formula	space group	case	method	d(C–Cu) at the defect [Å]
monoclinic HfO2	P21/c	carbon–copper defect pair (C_O–Cu_i), C1-symmetric defect at the 4-fold O site, q = -1	RPBE at r2SCAN's lattice	1.921